crystal  space group  system  theory  remark  ΔE<sub>sub</sub> [eV]
double perovskite InSr<sub>2</sub>SbO<sub>6</sub>  -  sulfur replacing oxygen (site 3 of 3), substituted fraction x = 1/24  DFT-PBEsol  -  3.48
Al<sub>7</sub>InAs<sub>7</sub>Sb  Cm, monoclinic  phosphorus replacing arsenic (site 1 of 7), substituted fraction x = 1/21  PET-OMAD-S (machine-learned potential)  -  -0.21
Ir<sub>3</sub>Ca<sub>5</sub>O<sub>12</sub>  P-62m, hexagonal  lead replacing iridium, substituted fraction x = 1/6  DFT-r2SCAN  doubtful  0.23
kesterite SnZnCu<sub>2</sub>Se<sub>4</sub>  I-4, tetragonal  chromium replacing copper (site 1 of 2), substituted fraction x = 1/8  DFT-PBEsol  -  0.97
NbHf<sub>2</sub>S<sub>3</sub>Te<sub>3</sub>  P3m1, trigonal  tantalum replacing niobium, substituted fraction x = 1/4  r²SCAN+SOC  doubtful: it includes the strain energy of another functional's geometry  0.14
A15 Nb<sub>3</sub>Ge  -  rhodium replacing germanium, substituted fraction x = 1/8  DFT-r2SCAN  -  -0.01
Tl<sub>2</sub>SrO<sub>2</sub>  R-3m, rhombohedral  lead replacing thallium, substituted fraction x = 1/14  rVV10  -  0.51
GaAuSe<sub>2</sub>  P4<sub>2</sub>/m, tetragonal  iodine replacing selenium, substituted fraction x = 1/16  DFT-PBEsol  -  1.18
NbZr<sub>3</sub>C<sub>2</sub>N<sub>2</sub>  R-3m, rhombohedral  tantalum replacing niobium, substituted fraction x = 1/4  DFT-HSE06  doubtful: it includes the strain energy of another functional's geometry  -0.19
BaSbAs<sub>2</sub>  C2/m, monoclinic  indium replacing antimony, substituted fraction x = 1/8  DFT (LDA)  doubtful: it includes the strain energy of another functional's geometry  0.41
Sn<sub>2</sub>InAg  P4/mmm, tetragonal  lead replacing silver, substituted fraction x = 1/9  mBEEF  doubtful: it includes the strain energy of another functional's geometry  0.35
Cu<sub>2</sub>Hf  I4/mmm, tetragonal  niobium replacing hafnium, substituted fraction x = 1/9  DFT-PBEsol  -  0.89